{"compound": "ordered GaSe0.5S0.5", "space_group": "P-3m1", "method": "GW (G₀W₀@PBE)", "calculated electronic band gap [eV]": 2.08}
{"compound": "Ca1 Cd1 Co4 O8", "space_group": "F-43m", "system": "+1% biaxial strain in the (001) plane", "method": "SevenNet-0 (machine-learned potential)", "mean atomic volume [Å³/atom]": 11.0}